Calculated properties

Q: What does r2SCAN give for α-yttrium sulfofluoride (at 300 kelvin)?
A: The frequency below which heat is carried (50%) is 90 cm-1 and the frequency below which heat is carried (90%) is 235 cm-1.

Task: estimate the r2SCAN result for tetragonal zinc tin diphosphide (P4̄m2) (at 600 kelvin).
Answer: lattice thermal conductivity within one 100 nm grain (a) 9.4 W/(m K), lattice thermal conductivity within one 100 nm grain (b) 9.4 W/(m K) and lattice thermal conductivity within one 100 nm grain (c) 7.6 W/(m K)

Task: estimate the r2SCAN+U result for monoclinic Ni₃PtO₈B₂ (C2/m) (at 300 kelvin).
Answer: lattice thermal conductivity (a) 13 W/(m K), lattice thermal conductivity (b) 34 W/(m K) and lattice thermal conductivity (c) 22 W/(m K)

Q: What does r2SCAN+U give for rhombohedral CaFe₂Ti₂P₆O₂₄ (R3)?
A: The vibrational free energy (50 K) is 90 meV/atom, the vibrational free energy (100 K) is 89 meV/atom, the vibrational free energy (200 K) is 81 meV/atom, the vibrational free energy (298 K) is 68 meV/atom, the vibrational free energy (600 K) is -5 meV/atom and the vibrational free energy (1000 K) is -153 meV/atom.

Task: estimate the r2SCAN result for Ba4AgCuO6 (Cmcm) (at 600 K).
Answer: lattice thermal conductivity (a) 2.0 W/(m K), lattice thermal conductivity (b) 1.7 W/(m K) and lattice thermal conductivity (c) 1.8 W/(m K)

Q: What does r2SCAN+rVV10 give for rhombohedral Sr₆P₃N (R3̄) (remark: without LO-TO splitting)?
A: The highest zone-center phonon is 338 cm⁻¹.

Q: What does r2SCAN+U give for tetragonal Ni₂K₃F₇ (I4/mmm)?
A: The volume is 14.1 Å³ per atom.

Task: estimate the r2SCAN with spin–orbit coupling result for holes in orthorhombic BaLiGe₂ (Pnma) (remark: The undoped crystal's own electrons and holes change the coefficient by 10 μV/K or more up to 10²¹ per cm³ at 300 K, up to 10²¹ at 600 K and up to 10²¹ at 900 K, and the second set's often at heavier doping and lower temperature too. Those values hang on the overlap, and on giving electrons and holes the same relaxation time. r2SCAN can close a real gap. HSE06 gives these bands no gap).
Answer: Seebeck coefficient at 900 K (doping 1e+18 per cm³) 4 μV/K, Seebeck coefficient at 900 K (doping 1e+19 per cm³) 4 μV/K, Seebeck coefficient at 900 K (doping 1e+20 per cm³) 4 μV/K and Seebeck coefficient at 900 K (doping 1e+21 per cm³) 2 μV/K

Task: estimate the r2SCAN+rVV10 and r2SCAN result for rhombohedral BiSb₃Te₆ (R3m).
Answer: mean electronic permittivity 33.29

Q: What does r2SCAN+rVV10 and r2SCAN give for hexagonal ordered Ba₀.₂₅Ca₀.₇₅Te (P6₃/mmc)?
A: The electron Frohlich coupling is 1.36, the electron polaron binding is 34 meV, the electron polaron mass is 0.62 m_e, the hole Frohlich coupling is 1.29, the hole polaron binding is 33 meV and the hole polaron mass is 0.52 m_e.

Task: estimate the r2SCAN+rVV10 result for rhombohedral scandium(III) iodate (R3̄).
Answer: highest phonon frequency 876 cm-1, highest longitudinal phonon frequency at gamma 864 cm-1, mean phonon frequency 357 cm-1, Debye temperature of the mean phonon frequency 684 K, widest phonon gap 249 cm-1 and zero point energy 66.3 meV/atom

Q: What does r2SCAN give for Ba2Zr3O8 (C2/m)?
A: The rms displacement at 298 K (O, a) is 0.092 Å, the rms displacement at 298 K (O, b) is 0.090 Å and the rms displacement at 298 K (O, c) is 0.088 Å.